r2SCAN meta-GGA predicts that Cl1 V1 [Fm-3m] (remark: not the ground state) has a density of 3.778 g/cc, a mean NN distance of 2.668 Å, a lattice constant a of 5.336 Å and a mean distance between the chlorine site and the 6 closest atoms of 2.668 Å.

DFT (PBEsol) predicts that C1 Ge1 O6 Pb1 [P2] has a theoretical minimum direct energy gap of 0.986 eV.

r2SCAN meta-GGA predicts that Sr2HfPbO6 [Fm-3m] (at 1.5 GPa) has a mean atomic volume of 14.3 Å³ per atom.

PET-MAD-S 1.6 (machine-learned potential) gives Ti2CN [P4/mmm] (+1.6% uniaxial strain along [100], other dimensions held) a strain energy of 3.706 meV atom⁻¹ and a σ_uniaxial (tensile > 0) of 7.392 GPa.

DFT (PBEsol) gives Ag1 W6 [Fmmm] (biaxially strained by +1.6% in the (100) plane, cell otherwise fixed) (remark: doubtful) a strain energy of 14.11 meV atom⁻¹.

PET-MAD-S 1.6 (machine-learned potential) gives Pb4 Se5 Sn1 [I4/mmm] a lowest optical phonon frequency at Γ (imaginary shown as negative) of -65.67 cm⁻¹.

DFT-LDA gives Cd1 Hg3 Mg1 Te6 Zn1 [P1] (+2.4% [010] uniaxial strain) a strain energy of 2.470 meV atom⁻¹ and a σ_uniaxial (tensile > 0) of 1.061 GPa.

DFT (PBEsol) gives SnSi7 [R3] (at 4.5 GPa) a volume change of -4.978 %.

SevenNet-0 (machine-learned potential) gives Ge3 Si2 Sn1 [Imm2] a θD from elastic constants of 236.4 K.

PBE+D3 predicts that As7 Sb1 [Pm] (+1.5% (100) biaxial strain) has a theoretical band-gap energy of 0.00 eV.

DFT (PBE) predicts that Na6O2BrI [P4/mmm] has a second-order elastic constant C13 of 16.58 GPa, a second-order elastic constant C33 of 57.32 GPa and a second-order elastic constant C44 of 20.89 GPa.

DFT-LDA gives a nanosheet of tantalum disulfide (remark: without LO-TO splitting) a highest Γ-point phonon frequency of 398 cm⁻¹.

DFT-LDA gives Al3InN4 [Pm-3m] (at 3 GPa) a static k value of 37.2.

optB88-vdW predicts that Zn5Sn [R32] has a theoretical band-gap energy of 0.00 eV.

r2SCAN meta-GGA predicts that ordered Si0.5Ge0.25Sn0.25 [R3m] (+0.8% [1-100] uniaxial strain) has a mean atomic volume of 24.3 Å³ per atom.

TPSS predicts that Bi1 Nb1 O6 Sr2 [Pmm2] has a theoretical minimum direct energy gap of 2.188 eV.

DFT (PBE) predicts that Ni3 Pd1 [Fm-3m] has an average DOS within approximately ±0.2 eV of the Fermi level of 1.564 states/eV per atom, a ⟨vF⟩ of 2.422 10⁵ m/s, a spin polarization near the Fermi level of -68.09 % and a largest on-site spin moment of 0.697 μB.

optB88-vdW gives wurtzite SnC [P63mc] a mean atomic volume of 16.8 Å³ per atom.

DFT (PBE) gives Be1 Mg1 S4 Zn2 [R3m] (+2.4% [1-100] uniaxial strain) a theoretical band-gap energy of 2.67 eV.

optB88-vdW gives GaBP2 [P-4m2] a ΔHf of -0.22 eV per atom.

DFT-LDA gives Co1 Ge1 Pd1 [P4/nmm] an average DOS within approximately ±0.2 eV of the Fermi level of 1.034 states/eV per atom, a spin polarization near the Fermi level of -45.04 % and a largest on-site spin moment of 0.395 μB.

DFT (PBEsol) gives ordered Hg0.25Zn0.75Te [P3m1] (remark: doubtful: it includes the strain energy of another functional's geometry) a ΔHf of -0.30 eV per atom.

SevenNet-l3i5 (machine-learned potential) predicts that O6 Si1 Sn1 Zr1 [P2] (remark: without LO-TO splitting) has a highest Γ-point phonon frequency of 1003 cm⁻¹.

PET-OMat-S (machine-learned potential) gives ordered W0.25Mo0.75N [P2/m] a GH of 217.9 GPa and a polycrystalline Young's modulus (Hill) of 540.7 GPa.

r2SCAN meta-GGA gives N3 Nb2 Ta1 [Cm] (-1.6% (001) biaxial strain) a lattice constant a of 7.577 Å, a unit cell dimension b of 2.901 Å, a length of lattice vector c of 5.914 Å, a density of 10.67 g/cc, a mean NN distance of 2.194 Å and a smallest first-neighbour distance of niobium of 2.191 Å.

PET-MAD-S 1.6 (machine-learned potential) gives Cd3 Mg1 S6 Zn2 [P3m1] a second-order elastic constant C44 of 16.84 GPa, a Hill-averaged Poisson ratio of 0.354, a polycrystalline P-wave velocity of 4.657 km/s, a polycrystalline transverse sound velocity of 2.214 km/s and a θD from elastic constants of 261.0 K.

DFT (PBE) predicts that InGa5P6 [Cm] (+3% biaxial strain in the (001) plane, other dimensions held) has a lowest optical phonon frequency at Γ (imaginary shown as negative) of 62.52 cm⁻¹.

DFT (PBEsol) gives In1 O3 Sc1 [R3c] (at a pressure of 6 GPa) (remark: without LO-TO splitting) a highest Γ-point phonon frequency of 653 cm⁻¹.

r2SCAN meta-GGA predicts that B3 C3 La1 [R3m] has a ΔHf of -0.19 eV per atom.

DFT (PBEsol) gives CuAlO2 [I-42d] (+2.4% biaxial strain in the (001) plane) a mean biaxial stress (tension positive) of 3.237 GPa.

r2SCAN meta-GGA gives TaHfCN [R3m] (remark: doubtful: it includes the strain energy of another functional's geometry) a ΔHf of -1.26 eV per atom.

MACE-MPA-0 (machine-learned potential) predicts that Nb1 O4 V1 [I-4m2] (+1% (100) biaxial strain) has a strain energy of 1.532 meV atom⁻¹ and a mean biaxial stress (tension positive) of 1.900 GPa.